DFT results

The C_Al defect in alpha-Al₂O₃ (R-3c) (net charge +1, off-centre C in the optimised geometry) was studied in r2SCAN + T-matrix (remark: not checked against measurements; the defect's scattering is probably a little low; a charged defect's resonance can depend on the cell's size), where its lowest frequency of resonant phonon scattering, identified from phase shifts, sharp or broad equals 7.7 THz.
Within HSE06 on r2SCAN geometries, an O atom (bonded to 3 Ga at 1.81 to 1.97 Å) in amorphous 1:4:1 indium-gallium-zinc oxide (no defects, quench #8) (remark: such values missed their lab check; a learned potential made the glass) is found to have a ¹⁷O QCC (C_Q) of 4.05 MHz.
the Ru monomer on Ta(110) with a quarter of the first-layer atoms replaced by Mg was studied in transition-state theory on RPBE (remark: not checked against measurements; the adatom is metastable, as it's lower once it enters or rearranges the surface; the added element's arrangement is assumed; the prefactor is assumed, and may be tenfold off), where its Γ_hop per path in the second easiest direction at 25 °C equals 6.7e-19 s⁻¹, its Γ_hop per path in the second easiest direction at 100 °C equals 1.4e-12 s⁻¹, its Γ_hop per path in the second easiest direction at 250 °C equals 2.4e-05 s⁻¹ and its Γ_hop per path in the second easiest direction at 400 °C equals 0.27 s⁻¹.
SiMe3(NMe2) adsorbed on GaN(10-10), with one OH on each top Ga and one H on each top N (molecular adsorption, coverage 1.01 nm⁻²) was studied in HSE06-D3//r2SCAN+rVV10 (remark: not checked against measurements), where its adsorption energy (negative if bound) equals -0.82 eV.
MgCp2 adsorbed on a free monolayer of h-BN (molecular adsorption, coverage 0.74 nm⁻²) was studied in r2SCAN+rVV10, where its net Bader charge of the adsorbate equals 0.02 e and its shift in the local vacuum level above the surface upon adsorption equals -0.07 eV.
Within r2SCAN meta-GGA, the (S_O + Ca_Hf) complex in m-HfO₂ (charge state -2, at the O site coordinated by 3 Hf at 2.04–2.14 Å) is found to have a mean Bader charge on the 2 O atoms in the lower-valued of 2 groups at 2.3 Å from the defect centre of -1.34 e, a Bader charge on a single O atom at 2.3 Å from the defect centre, the higher of 2 distinct values there of -1.29 e, a net Bader charge of one hafnium atom located 2.7 Å from the centre of the defect of 2.54 e, a net Bader charge of one oxygen atom located 2.7 Å from the centre of the defect of -1.29 e, a net Bader charge of one hafnium atom located 2.8 Å from the centre of the defect of 2.52 e and a net Bader charge of one oxygen atom located 3.0 Å from the centre of the defect of -1.29 e.
Sb-doped MgZnO₂ (Pmc2₁), 12.5% Sb_Zn, 2.6×10²¹ cm⁻³ (ordered alloy, neutral dopants (periodic supercell), pristine r2SCAN lattice, site symmetry Cs, spin-orbit coupling excluded) was studied in TASK on r2SCAN geometries (remark: not checked against measurements; the host is distorted throughout the cell; another form is close in energy, and other methods may prefer it), where its mean energy of the majority-spin Sb p level in the conduction band (above the valence band edge) equals 5.43 eV, its bottom of the majority-spin Sb p level in the conduction band (above the valence band edge) equals 4.67 eV, its top of the majority-spin Sb p level in the conduction band (above the valence band edge) equals 6.92 eV, its filling of the majority-spin Sb p level in the conduction band equals 0.0 % and its share on Sb of the majority-spin Sb p level in the conduction band equals 45 %.
the bond-breaking step H₂O₂* → OOH* + hydrogen adatom on iridium (111) with a preadsorbed CO density of 7.8 nm⁻² (surface cell area 1.03 nm²) was studied in harmonic transition-state theory on RPBE//rev-vdW-DF2 (remark: the layer rearranges into a higher form than its reference, and a lower one may exist; any barrier to entering the layer is left out), where its log10 of the reactive sticking coefficient at 300 °C, neglecting site blocking by the layer equals -12.6.
Within r2SCAN meta-GGA, the (Liᵢ + C_O) complex in low quartz (SiO₂) (total spin moment of 0 μB in the +3 charge state and 1 μB in the +2 charge state) (remark: the same atoms are lower as another defect; one charge is never the lowest (negative U); the pair isn't bound at some charges; an unsure charge correction; such values missed their lab check) is found to have a structural relaxation energy of the q = +3 state from the atomic positions of the q = +2 state of 1.36 eV, an electron–phonon coupling strength (Huang–Rhys factor) in charge state +3, from the geometry of charge state +2 of 22, an effective phonon energy at charge +3, +3/+2 configuration coordinate of 52 meV, a structural relaxation energy of the q = +2 state from the atomic positions of the q = +3 state of 1.44 eV, an electron–phonon coupling strength (Huang–Rhys factor) in charge state +2, from the geometry of charge state +3 of 22 and an effective phonon energy at charge +2, +3/+2 configuration coordinate of 57 meV.
Within HSE06 on r2SCAN geometries, a Zn atom (bonded to 4 O; 3.76 Å from the defect) at interstitial H (charge +1; as a hydroxyl; nearest metals Zn at 2.2 Å, Zn at 2.3 Å, Zn at 2.5 Å, Zn at 2.7 Å and Zn at 2.7 Å) in amorphous ternary oxide containing indium and zinc in a mole ratio of 1 to 3 (remark: such values missed their lab check; a learned potential made the glass) is found to have a C_Q (e²qQ/h) of ⁶⁷Zn of 18.4 MHz.
SiH₄* → SiH₃* + H* on Cl-precovered, Si-terminated Mo₃Si(110) (8.9 Cl/nm²) (surface cell area 1.35 nm²) was studied in RPBE//rev-vdW-DF2 (remark: the layer rearranges into a higher form than its reference, and a lower one may exist; it binds differently on the clean surface), where its ETS(covered) − ETS(clean), both relative to the gas phase equals 2.75 eV.
Within r2SCAN meta-GGA, an O atom (bonded to 4 In; 2.78 Å from the defect) at an O vacancy holding two H (charge 0; as two H on metals; the missing O was bonded to 2 In and 1 Zn; nearest metals Zn at 2.0 Å, In at 2.2 Å, In at 2.5 Å, Zn at 2.7 Å and In at 3.5 Å) in amorphous ternary oxide containing indium and zinc in a mole ratio of 5 to 1 (remark: not checked against measurements; a learned potential made the glass; includes a lasting rearrangement of the glass; with the core hole its sign may differ) is found to have an initial-state O 1s binding energy relative to the average for oxygen in the defect-free film of -0.19 eV and an O 1s binding energy shift in the initial-state approximation, relative to the same atom without the defect of -0.16 eV.
A Zn atom (bonded to 4 O at 1.94 to 2.05 Å) in amorphous In-Ga-Zn oxide (In:Ga:Zn = 4:1:1) (defect-free, quenched sample 7) was studied in HSE06 on r2SCAN geometries (remark: such values missed their lab check; a learned potential made the glass), where its C_Q (e²qQ/h) of ⁶⁷Zn equals 15.5 MHz.
Diffusion of interstitial Ge in Nb₄N₃ (I4/mmm) was studied in r2SCAN meta-GGA, where its QTAIM (Bader) net atomic charge of Ge at the saddle point equals -0.85 e, its local magnetic moment on Ge in the transition state equals 0 μ_B, its defect relaxation volume in the saddle-point configuration equals 19.3 Å^3, its shortest Ge–Nb separation in the transition-state geometry equals 2.24 Å and its shortest Ge–N separation in the transition-state geometry equals 2.75 Å.
An N atom (in C6H18N3Ti; bonded to 2 C and Ti) of the adsorbed product of the step Ti(NMe2)4 → Ti(NMe2)3* + NMe2* on bare Pd(111) (coverage 0.95 per nm²) was studied in RPBE ΔSCF on r2SCAN+rVV10 geometries (remark: its lab check passed, but had no case like this; the product may have lower forms), where its BE(N 1s) relative to the Fermi edge with single-line experimental calibration equals 397.74 eV.
One Xe atom in a-Si:H with C_H = 10 at.% (simulation cell: H₁₂Si₁₀₈) (at the migration bottleneck of one glass model, centred 1.38 Å from the nearest atom before gas insertion, tightest contact 2.67 Å from guest Xe to host Si) was studied in PBE0-D3(BJ) on r2SCAN+rVV10 geometries (remark: not checked against measurements; a learned potential made the glass; bonds of the glass change; what the saddle joins is unconfirmed; the barrier is only a lower bound for its path; another electronic state may be lower; a lower path may be missing), where its activation energy for permeation, from the gas phase to the top of the easiest path through the glass equals 5.89 eV and its bottleneck energy of the easiest diffusion path through the glass, relative to the most stable site equals 5.73 eV.
An O atom (bonded to O, and to As of the surface) of intact adsorbed O2 on bare GaAs(110) (coverage 0.74 per nm²) was studied in r2SCAN ΔSCF on r2SCAN+rVV10 geometries (remark: not checked against measurements; a bond of the surface opens), where its initial-state component of the O 1s binding energy shift with respect to O coordinated by 2 H atoms in gaseous H₂O equals 2.02 eV.
Within r2SCAN meta-GGA, Ir interstitial in a-Zn₂SiO₄ (q = 0, ensemble mean over amorphous models, lowest-energy site in each) (remark: a learned potential made the glass; charge or spin leaves the guest in some cells) is found to have a q_Bader(Ir) of 0.39 e and a net spin moment of 1 μ_B.
Within r2SCAN+rVV10, a surface Si atom (bonded to 3 Si, and to N of the adsorbate; 1.4 Å below the adsorbate-free surface's top heavy atom) beside reacted HfCp(NMe2)3 (split into C9H17FHfN2 (with F from the slab, with no bond to the surface) and C2H6N (on Si)) on 2×1-reconstructed Si(100) slab with both atoms of every dimer singly F-terminated (0.85 nm⁻² coverage) (remark: other products may be lower) is found to have a d_min(Si–Si) of 2.36 Å, a largest bond length d(Si–Si) of 2.43 Å and a distance from surface Si to the bonded N atom of the adsorbate of 1.71 Å.
Within HSE06 on r2SCAN geometries, a Zn atom (bonded to 4 O at 1.90 to 2.02 Å) in amorphous ternary oxide containing indium and zinc in a mole ratio of 1 to 1 (no defects, quench #7) (remark: such values missed their lab check; a learned potential made the glass) is found to have a C_Q (e²qQ/h) of ⁶⁷Zn of 15.0 MHz.
Within DFT (PBEsol), diffusion of the interstitial B along the coincidence interface of tetragonal MoSi2(110) with N-terminated TiN(111) (surface cell ratio 4:9, misorientation 0.1°, ε1 = 0.9% and ε2 = 0.6% in TiN) (remark: the same calculation in r2SCAN missed its lab check; an idealized interface; some host atoms leave their sites in the lowest form) is found to have an activation energy for migration along [-111] of 2.59 eV, an in-plane diffusion barrier normal to [-111] of 2.59 eV, a lowest-direction migration energy relative to bulk of 0.64 eV and a migration barrier in the easiest direction minus the bulk's, plus the segregation energy of -1.99 eV.
The reaction Si-O + NH3 → Si-NH2 + H-O of one molecule with one Si-O bond in non-crystalline Hf₂Si₂O₅N₂ (at one representative 1.65 Å bond, attacked Si coordinated to 2 O and 2 N, leaving O coordinated to 1 Si and 2 Hf at 85° and 133° to that bond) was studied in r2SCAN on r2SCAN+rVV10 geometries (remark: not checked against measurements; a learned potential made the glass; other bonds change too; the search is unsure in glasses with a metal; includes a lasting rearrangement of the glass), where its reactant complex energy with respect to the isolated molecule and the empty glass equals 1.27 eV.
Within RPBE on r2SCAN geometries, K migration by the vacancy mechanism in RhAl (Pm-3m) (on Rh's site, paired with a vacancy of Rh) (remark: not checked against measurements; an upper bound; activation energies built on it missed their lab check) is found to have a migration barrier in all three dimensions of 2.93 eV and a highest saddle-point energy for solute jumps, relative to the most stable solute–vacancy pair of 0.52 eV.
Within r2SCAN+rVV10//rev-vdW-DF2, CH₃F adsorbed on the Si/Ti-terminated Ti₅Si₃(0001) surface (remark: the same calculation in rev-vdW-DF2 missed its lab check on binding energies; run without spin, with rev-vdW-DF2's change with spin added; the program warned about an electronic state) is found to have a harmonic ΔG_ads at 200 °C, 10 Pa of 0.41 eV, a harmonic ΔG_ads at 300 °C, 10 Pa of 0.62 eV and a harmonic ΔG_ads at 400 °C, 10 Pa of 0.83 eV.